Simulation summary

Calculations on Hf2Zr2C2SO (P2/m) with OFR2 (remark: doubtful: it includes the strain energy of another functional's geometry) yield an excess enthalpy over a mechanical mixture of R-3m Zr4C2SO and R-3m Hf4C2SO of 2.931 meV atom⁻¹.
With vdW-DF2, we obtain for Zr5Hf3C4S2O2 (Pm, monoclinic) (remark: doubtful: it includes the strain energy of another functional's geometry) an excess enthalpy over a mechanical mixture of R-3m Zr4C2SO and R-3m Hf4C2SO of -1.468 meV atom⁻¹.